Compound  Symmetry  Case  Functional  Remark  Result
MgYSc₄Se₈  R3m  S_{Se} (next to 1 Mg and 3 Sc), sublattice concentration 1/16  GGA-PBEsol  -  substitution energy -0.39 eV
Ni₇GeSb₂P₂  I4/mmm  -  rev-vdW-DF2  -  density of states within about 0.4 eV of the Fermi energy 0.443 states/eV per atom
SrOsO₃  C2/m  -  GGA-PBEsol  -  formation energy -1.86 eV atom⁻¹
Sc₄BBrCl₄  C2/m  -  HISS  -  density of states within about 0.4 eV of the Fermi energy 0.281 states/eV per atom
MnBiO₄  -  (110)-oriented slab, about 8 Å thick, orientation given in the ordered crystal's axes, with selenium in place of the outermost oxygen  HSE03  -  maximum site-projected spin moment 3.244 Bohr magnetons
LaTlI  -  ultrathin sheet  optB88-vdW  -  ionization potential (IP) 4.33 eV
ScAgGe  P-6m2  (11-20) surface, 10.8 Å film  optPBE-vdW  doubtful: it includes the strain energy of another functional's geometry  γ_surf 1.23 J/m^2
Hf₃NbN₄  R3̄m  -  GGA-PBEsol  -  density of states within about 0.2 eV of the Fermi energy 0.338 states/eV per atom; VRH shear modulus G 167.9 GPa; Young's modulus (Voigt–Reuss–Hill average) 423.0 GPa; elastic stiffness c11 502.6 GPa; elastic stiffness c12 158.1 GPa; elastic stiffness c13 217.6 GPa
Cr₅Te₆Se₂  C2/m  Mn_{Cr} (next to 1 Cr, 1 Se and 5 Te), sublattice concentration 1/10  r²SCAN  -  lattice constant a 12.37 angstrom; b 7.809 angstrom; cell parameter along the c axis 8.998 angstrom; ⟨d_NN⟩ (dopant site, 7-fold coordination) 2.782 angstrom; atomic volume change ΔΩ/Ω_0 0.278 %
KRbReBr6  F-43m  -  r²SCAN  not the ground state  bulk modulus B 15 GPa
MgB₇  C2/m  O_{B} (site 1 of 5), sublattice concentration 1/56  r²SCAN  -  substitution energy 1.44 eV
Ti₂V₂Ir  I4/mmm  -  PET-OMAD-S (machine-learned potential)  -  elastic stiffness c44 37.35 GPa; Poisson's ratio from the Hill-averaged bulk and shear moduli 0.360; isotropic aggregate V_P 5.151 km/s; transverse wave speed c_T in a polycrystalline solid 2.406 km/s; Debye characteristic temperature from elastic data 333.8 K
HfZrGe₂As₂  P4mm  V_{As}⁰ (9-fold site), 24 atoms per supercell  SCAN+rVV10  -  density of states within about 0.4 eV of the Fermi energy 0.363 states/eV per atom
NaLiCO₃  P6₃/mmc  -  SevenNet-l3i5+D3(BJ) (machine-learned potential)  -  formation energy -1.72 eV atom⁻¹
SrZrGe2O7  C2  Al substituting for Ge, 1 in 6  r2SCAN+D3(BJ)  -  net spin magnetic moment per cell 1 Bohr magnetons; maximum site-projected spin moment 0.660 Bohr magnetons
GeSi₂O₆  C2/c  (0 0 1) face, 9.0 Å thick  GGA-PBEsol  -  EA 5.90 eV